Calculated properties

| Compound | Symmetry | Case | Functional | Remark | Formation energy [eV per atom] | observed |
|---|---|---|---|---|---|---|
| CdSiPAs | Cc | - | SCAN+rVV10 | doubtful: it includes the strain energy of another functional's geometry | -0.2 | - |
| Ba2ZnAsSb | Cmc21 | - | vdW-DF3-opt2 | doubtful: it includes the strain energy of another functional's geometry | -0.9 | - |
| Ga3AlRu2 | C2 | - | DFT (r2SCAN) | - | -0.5 | - |
| GaNiScLu | I4/mmm | - | DFT-PBEsol | - | -0.5 | - |
| Ti2SbTe2 | R-3m | two-dimensional crystal, 1 monolayer | r2SCAN+SOC | doubtful: it includes the strain energy of another functional's geometry | -0.6 | - |
| CuRh4 | I4/m | - | r2SCAN+SOC | - | 0.0 | - |
| TiCsTeSe | Cc | - | DFT (LDA) | doubtful: it includes the strain energy of another functional's geometry | -1.0 | - |
| Nb2Pt2Ag5Pd3 | Cm | - | DFT-PBEsol | - | -0.2 | - |
| Sc4Sb4SeS3 | I4mm | - | DFT (r2SCAN) | - | -1.2 | - |
| HfZrTiNi4As2P2 | Pm | - | BEEF-vdW | doubtful: it includes the strain energy of another functional's geometry | -0.8 | - |
| K2RuCl4Br2 | I4/mmm | - | TM | doubtful: it includes the strain energy of another functional's geometry | -1.3 | - |
| AgCuPt2Mn4 | C222 | - | r2SCAN+rVV10 | not the ground state | -0.3 | - |
| Zn2HfSc | Fm-3m | - | r2SCAN+SOC | doubtful: it includes the strain energy of another functional's geometry | -0.3 | - |
| CuAg2Co | P3m1 | - | SOGGA | doubtful: it includes the strain energy of another functional's geometry | 0.2 | - |
| AgRhTe4 | P2/m | - | DFT (r2SCAN) | - | -0.2 | - |
| ReMoSe4 | Pmmn | - | r2SCAN+D3(BJ) | - | -0.5 | - |
| Cu4AuHgSb2S8 | Amm2 | - | hybrid DFT (HSE06) | doubtful: it includes the strain energy of another functional's geometry | -0.2 | - |
| YFeIrSi2 | I-4m2 | - | DFT-PBEsol | - | -1.0 | - |
| HfTiTe2 | P-62m | - | DFT (r2SCAN) | - | -0.7 | - |
| Rb2Al3 | I4/mmm | - | DFT (r2SCAN) | - | 0.0 | - |
| Sn2In3IrLa3 | P-62m | - | vdW-DF | doubtful: it includes the strain energy of another functional's geometry | -0.6 | - |
| SrLaCo | Cmcm | - | hybrid DFT (HSE06) | doubtful: it includes the strain energy of another functional's geometry | 0.3 | - |
| CdZnSn2Sr2Sb4 | Cm | - | DFT-PBEsol | - | -0.4 | - |
| AuRhLa3 | Cmcm | - | DFT-PBEsol | - | -0.6 | - |
| paolovite (SnPd2) | - | - | BLYP | doubtful: it includes the strain energy of another functional's geometry | -0.3 | - |
| Rh3Sr2Sb4 | Fmmm | - | DFT-PBEsol | - | -0.6 | - |
| strontium zirconate (SrZrO3) | Imma | - | vdW-DF-cx | - | -3.6 | SrZrO3 (Pnma): formation enthalpy -1767.3 kJ/mol (298 K) |
| B4PAsSb2 | R3m | - | PET-MAD-S 1.6 (machine-learned potential) | - | 0.1 | - |
| Al6Ni5Pt | Cmmm | - | r2SCAN+rVV10 | - | -0.7 | - |
| Al4Ta7ZrC4 | Cm | - | hybrid DFT (HSE06) | doubtful: it includes the strain energy of another functional's geometry | -0.7 | - |
| Au2BrI | P42cm | two-dimensional crystal, 1 monolayer | PET-OMat-S+D3(BJ) (machine-learned potential) | - | -0.1 | - |
| AuPtTi | P4/nmm | - | TM | doubtful: it includes the strain energy of another functional's geometry | -0.7 | - |